First-principles data

According to DD-RSH-CAM, interstitial Ni in zinc-blende ZnS [F-43m] has a distance from the Ni atom to its nearest neighbour, S (charge +2) of 2.33 Å and a distance from the Ni atom to its nearest neighbour, S (charge +1) of 2.35 Å.